Computed values

[r2SCAN+rVV10] WS2 on In2Se3-tet: interfacial binding energy (E_b) = 14.66 meV Å⁻², vertical distance between the layers = 3.464 Å, interface dipole potential step = 0.006 eV